Calculated properties

Formula & System & Method & Remark & ⁷⁵As NQCC [MHz] & ∫(ρ↑ − ρ↓) dV over the atom's Voronoi cell [electrons] \\
\hline
GaAs & Be–vacancy defect pair (BeGa–VAs), charge +1, spin 1/2, about Cs symmetry, nucleus: As with 4 Ga at 2.45 to 2.46 Å, 6.19 Å from the atom with the most spin & PBEsol on HSE06 geometries & this charge is never the stable one & -5.08 & 0.013 \\